Calculated properties

Formula  Symmetry  Functional  Result
Ir4 Sc5 Si10  P4/mbm  r2SCAN  ρ × λ (worst axis) 45.2 ×10⁻¹⁶ Ω m²
Ag1 Ca1 Sb2  P4/nmm  r2SCAN+rVV10  R(450 nm) 24 %; R(550 nm) 47 %; R(633 nm) 70 %; R(650 nm) 72 %
Fe5 Zn1  Cmmm  r2SCAN  shear modulus μ 62.8 GPa; E-modulus 167 GPa; Poisson ratio 0.33; calculated density 7.95 g/cm^3; modulus of hydrostatic compression 160 GPa; A^U 3.0
As1 Mg1 Na1  P4/nmm  r2SCAN  bulk elastic modulus 37 GPa
PbCo2(HPO4)(PO4)(OH)·H2O  P21/m  r2SCAN+U  mean Bader atomic volume of lead 21.2 Å^3; mean Bader atomic volume of cobalt 9.4 Å^3; mean Bader atomic volume of hydrogen 1.6 Å^3; mean Bader atomic volume of phosphorus 2.8 Å^3; mean Bader atomic volume of oxygen 14.0 Å^3
Ba1 Ca1 Fe1 O6 Sr1  F-43m  r2SCAN+U  shear modulus μ 55.1 GPa; E-modulus 143 GPa; Poisson ratio 0.30; calculated density 5.11 g/cm^3; modulus of hydrostatic compression 120 GPa; A^U 0.71
Ir1 La2 Te1  R3m  r2SCAN+rVV10  tellurium 5s occupation number per atom 1.7; barycentre of the filled part of the Te 5s band referenced to the Fermi energy -11.17 eV; tellurium 5p occupation number per atom 4.5; barycentre of the filled part of the Te 5p band referenced to the Fermi energy -2.80 eV
Mg1 O1 Sc3  Cm  r2SCAN  ΔH_f -1.2 eV/atom
Ba1 Ga2 Ge1 In1  Imm2  r2SCAN  unscreened Drude plasma energy 4.45 eV; lowest bare plasma energy over all polarisations 1.98 eV; lowest plasmon energy 11.81 eV; solar absorptivity of the opaque material 39 %; T_lum (film thickness 10 nm) 16 %; width of the hyperbolic region 0.00 eV
Y6OsBr10  P-1  r2SCAN+rVV10  mean Bader atomic volume of yttrium 16.2 Å^3; mean Bader atomic volume of osmium 37.8 Å^3; mean Bader atomic volume of bromine 38.7 Å^3
C1 Eu2 O5  Cmcm  r2SCAN shifted to the HSE06 gap  refractive index for 589 nm light polarised parallel to the a-axis 1.85; refractive index n along [010] at λ = 589 nm 1.95; refractive index along the c axis at 589 nm 2.10
C18H18Cl2N2  P21/c  r2SCAN+rVV10 shifted to the HSE06 gap  optical absorption edge at 1 μm⁻¹ (direct transitions only) 3.54 eV; calculated onset energy in excess of the band gap E_g 0.08 eV; optical absorption edge at 10 μm⁻¹ (direct transitions only) 3.56 eV; coefficient of direct absorption for 589 nm light 0.00 per μm; ideal solar cell efficiency for a 0.5 μm thick absorber with direct absorption only 1.1 %
Al3 Pt1 Sc2  P63/mmc  r2SCAN  ⟨μ_spin(Sc)⟩ including induced moments 0.52 μ_B
Fe2 Mn1 O24 P6 Sb2  R-3  r2SCAN+U  m_h* (ab plane) 8.8 m₀; m_h* (∥ c) 4.3 m₀
Rb2 Te2  P-62m  r2SCAN+rVV10  shear modulus μ 6.6 GPa; E-modulus 17.1 GPa; Poisson ratio 0.30; calculated density 3.79 g/cm^3; modulus of hydrostatic compression 13.9 GPa; A^U 0.37
In1 Mg4 Sn3  Pmmm  r2SCAN  In-site V_zz -5.06 ×10²¹ V/m²; electric field gradient asymmetry η at the indium nucleus 0.32; unsigned quadrupole coupling constant (QCC) of In 94.4 MHz; frequency of the uppermost In NQR line 15.6 MHz